{"compound": "SrLaCuTe3", "space_group": "Cmcm", "system": "Zn substituting for Cu, 1 in 6", "method": "r2SCAN meta-GGA", "ΔE_sub [eV]": 0.44}
{"compound": "BaSb3", "space_group": "C2/m", "system": "Sn substituting for Sb (3-fold site), 1 in 24", "method": "PET-MAD-S 1.6 (machine-learned potential)", "ΔE_sub [eV]": 0.11}